Calculated properties

| crystal | space group | method | remark | maximum zone-center phonon frequency (no LO-TO splitting) [cm^-1] |
|---|---|---|---|---|
| tetragonal Hf2N | P4_2/mnm | r2SCAN | without LO-TO splitting | 565 |